Computed values

When Fe2CoP (space group I-4) is calculated with r2SCAN with spin–orbit coupling, the Co orbital moment for magnetization along the c axis is 0.046 Bohr magnetons and the Co orbital moment for magnetization along the a axis is 0.053 Bohr magnetons.